- Et2S adsorbed on bare Cu(111), intact molecule, surface coverage 1.14 nm^-2: rev-vdW-DF2 shortest bond from adsorbate S to surface Cu 2.33 Å